DFT-PBEsol run on monoclinic ZrO2 (space group P21/c), Ni migration by the interstitial mechanism, path: the lowest for long-range travel within one plane, charge 0 (remark: not checked against measurements) finished: migration barrier = 1.76 eV, migration volume (positive if pressure raises the barrier) = 7.4 Å³, slope of the migration barrier with tensile biaxial strain in the (001) plane = -99 meV/%, slope of the migration barrier with tensile strain under uniaxial stress along [100] = -54 meV/%
DFT-PBEsol run on Co (space group Fm-3m), Co migration by the vacancy mechanism, path: a nearest-neighbour hop finished: migration barrier = 1.12 eV
RPBE run on copper, B hopping between interstitial positions, path: the lowest for long-range travel finished: migration barrier = 0.88 eV
RPBE on r2SCAN geometries run on copper dialuminide (space group I4/mcm), Zr diffusing by the vacancy mechanism, substitutional on the Al site, paired with V_Al (remark: not checked against measurements; an upper bound; activation energies built on it missed their lab check) finished: migration barrier (within the (110) plane) = 1.82 eV, upper bound on the migration barrier (in all three dimensions) = 2.68 eV, top of the highest hop in which the guest moves (above the lowest guest-vacancy pair) = 1.68 eV
DFT-r2SCAN run on Zr (space group P63/mmc), Ag migration by the vacancy mechanism, on Zr's site, paired with a vacancy of Zr (remark: not checked against measurements) finished: migration barrier (within the (001) plane) = 0.86 eV, upper bound on the migration barrier (in all three dimensions) = 0.98 eV, top of the highest hop in which the guest moves (above the lowest guest-vacancy pair) = 0.86 eV, solute-vacancy binding energy (positive if they attract) = 0.10 eV
RPBE on r2SCAN geometries run on TiAlN₂ (space group I4₁/amd), Pt hopping between interstitial positions, ordered alloy (remark: not checked against measurements) finished: migration barrier (along [100]) = 1.95 eV, migration barrier (in all three dimensions) = 2.27 eV, solution energy at the highest saddle (against bulk Pt) = 10.68 eV
DFT-r2SCAN run on TiTaN₂ (space group I4₁/amd), Ru hopping between interstitial positions, ordered alloy (remark: not checked against measurements) finished: migration barrier (along [010]) = 0.92 eV, migration barrier (in all three dimensions) = 1.09 eV, solution energy at the highest saddle (against bulk Ru) = 8.62 eV
DFT-PBEsol run on Nb (space group Im-3m), Mo migration by the vacancy mechanism, path: the lowest for long-range travel, on Nb's site, paired with a vacancy of Nb (remark: an unconfirmed saddle) finished: migration barrier = 1.13 eV